DFT results

## α-cristobalite SiO₂(101) at a hydroxyl coverage of 4.9 nm⁻² (one OH per silanol Si), reaction O-W(NtBu)2(NMe2)* + H2O → O-W(NtBu)(NHtBu)(NMe2)(OH)* (addition across a double bond; following O-H* + W(NtBu)2(NMe2)2 → O-W(NtBu)2(NMe2)* + HNMe2; the grafted W is bonded to one O of the surface), simulation box cross-sectional area: 1.63 nm2
HSE06-D3(BJ)//r²SCAN+rVV10 results
remark: not checked against measurements
adsorption energy prior to reaction (negative values indicate binding): -0.74 eV
product energy relative to the isolated reactants: -0.64 eV
ΔE from isolated reactants to the product in its lowest-energy configuration found: -0.74 eV